First-principles data

crystal; space group; case; method; remark; result; expt.
SrNiPt₃S₅O₃; Cm; -; r²SCAN; -; "density 5.994 g/cm³; mean distance to the nearest neighbour 2.197 Å; lattice constant a 11.45 Å; lattice constant b 6.708 Å; lattice constant c 8.297 Å; β of the conventional cell 125.2 °"; -
Hf₇Te; Fm3̄m; -; r²SCAN; -; density 13.16 g/cm³; -
Ag₄InGaAl₂S₈; Amm2; -; HSE06; -; "density 4.337 g/cm³; mean distance to the nearest neighbour 2.356 Å; lattice constant a 7.613 Å; lattice constant b 7.607 Å; lattice constant c 12.25 Å; mean distance from the Ag site to its 4 nearest neighbours 2.567 Å"; -
Mo₂Ir₃Au₃; Pmmn; -; r²SCAN; -; "density 17.92 g/cm³; mean distance to the nearest neighbour 2.694 Å; lattice constant a 3.951 Å; lattice constant b 7.981 Å; lattice constant c 7.991 Å; mean distance from the Ir site to its 12 nearest neighbours 2.763 Å"; -
CuCoSn4; I422; -; PBEsol; -; "density 8.802 g/cm³; mean distance to the nearest neighbour 2.751 Å; lattice constant a 6.418 Å; lattice constant c 5.471 Å; mean distance from the Cu site to its 10 nearest neighbours 2.755 Å"; -
WFeB₂; Pnma; -; r²SCAN; -; "density 11.88 g/cm³; mean distance to the nearest neighbour 1.972 Å; lattice constant a 5.217 Å; lattice constant b 3.187 Å; lattice constant c 8.787 Å; mean distance from the W site to its 14 nearest neighbours 2.528 Å"; -
PbPo; Fm-3m; -; PBEsol; -; "density 9.730 g/cm³; mean distance to the nearest neighbour 3.287 Å; lattice constant a 6.574 Å; mean distance from the Pb site to its 6 nearest neighbours 3.287 Å"; density 9.6 g/cm³ (halite), a = 6.59 Å (NaCl type, 298 K)
C₆H₂B₂Cl₂Se₄; P1̄; at a pressure of 2 GPa; HSE06+D3; -; "density 2.952 g/cm³; mean distance to the nearest neighbour 1.521 Å; mean distance from the Se site to its 2 nearest neighbours 1.898 Å"; -
Os₄FeGa₅; P4/mmm; -; r²SCAN; -; "density 14.23 g/cm³; mean distance to the nearest neighbour 2.594 Å; lattice constant a 3.051 Å; lattice constant c 14.60 Å"; -
CsH₂PO₄; Fdd2; -; HSE06; -; "density 3.163 g/cm³; mean distance to the nearest neighbour 1.466 Å; lattice constant a 10.93 Å; lattice constant b 11.39 Å; lattice constant c 7.753 Å; mean distance from the Cs site to its 8 nearest neighbours 3.217 Å"; CsH2PO4 (P21/m): density 3.304 g/cm³ (298 K)
Mg₃HgZn₃O₇; R3m; -; r²SCAN; -; "density 5.511 g/cm³; mean distance to the nearest neighbour 1.980 Å; lattice constant a 3.254 Å; lattice constant c 57.32 Å; mean distance from the Hg site to its 4 nearest neighbours 2.249 Å"; -
VAu; R-3m; -; r²SCAN; -; "density 13.34 g/cm³; mean distance to the nearest neighbour 2.784 Å; lattice constant a 2.784 Å; lattice constant c 13.79 Å; shortest distance from Au to another atom 2.784 Å"; -
Au₂SiS₂Se; Imm2; -; PBEsol; -; "density 7.249 g/cm³; mean distance to the nearest neighbour 2.267 Å; lattice constant a 4.018 Å; lattice constant b 11.25 Å; lattice constant c 5.728 Å; mean distance from the Au site to its 4 nearest neighbours 2.494 Å"; -
K₂CuAuBr₆; I4/mmm; -; r²SCAN; -; "density 4.420 g/cm³; mean distance to the nearest neighbour 2.696 Å; lattice constant a 7.458 Å; lattice constant c 11.05 Å; mean distance from the Br site to its first shell of neighbours 2.573 Å"; -
In₂B₃N₄As; Imm2; -; r²SCAN+D3(BJ); -; "density 5.696 g/cm³; mean distance to the nearest neighbour 1.754 Å; lattice constant a 2.697 Å; lattice constant b 2.930 Å; lattice constant c 29.00 Å; mean distance from the In site to its first shell of neighbours 2.155 Å"; -
HfVPd₁₀; C2/m; -; r²SCAN; doubtful; "density 11.87 g/cm³; mean distance to the nearest neighbour 2.706 Å; lattice constant b 7.924 Å; lattice constant c 6.113 Å"; -
CaCoC; P4/nmm; -; r²SCAN; -; "density 3.980 g/cm³; mean distance to the nearest neighbour 2.219 Å; lattice constant a 3.337 Å; lattice constant c 8.317 Å; mean distance from the Co site to its 4 nearest neighbours 1.949 Å"; -
Al₇N₅P₂; R3m; -; r²SCAN; -; "density 2.991 g/cm³; mean distance to the nearest neighbour 1.950 Å; lattice constant a 3.262 Å; lattice constant c 57.99 Å; mean distance from the Al site to its first shell of neighbours 1.950 Å"; -
Pb₆SiS₈; F4̄3m; -; HSE06; -; "density 4.881 g/cm³; mean distance to the nearest neighbour 2.460 Å; lattice constant a 12.76 Å; mean distance from the S site to its first shell of neighbours 2.503 Å"; -
TaAg₅; P6̄2m; -; r²SCAN; -; "density 11.62 g/cm³; lattice constant a 4.949 Å; lattice constant c 4.851 Å; mean distance from the Ag site to its 12 nearest neighbours 2.897 Å"; -
YFeIn; C2/m; -; r²SCAN; -; "density 6.591 g/cm³; mean distance to the nearest neighbour 2.648 Å; lattice constant a 13.16 Å; lattice constant b 3.812 Å; lattice constant c 5.320 Å; β of the conventional cell 101.5 °"; -
Ni₃Pb; Pm3̄m; -; r²SCAN; -; "density 11.89 g/cm³; mean distance to the nearest neighbour 2.665 Å; lattice constant a 3.768 Å; mean distance from the Ni site to its 12 nearest neighbours 2.665 Å"; -
TaNbC2; C2/m; C2/m order; r²SCAN; -; "density 11.04 g/cm³; mean distance to the nearest neighbour 2.218 Å; lattice constant a 10.49 Å; lattice constant b 3.167 Å; lattice constant c 8.938 Å; β of the conventional cell 115.2 °"; -
Ca₂PbO₃; P3̄m1; -; PBEsol; -; "density 6.254 g/cm³; mean distance to the nearest neighbour 2.419 Å; lattice constant a 3.453 Å; lattice constant c 8.624 Å; mean distance from the Pb site to its 6 nearest neighbours 2.591 Å"; -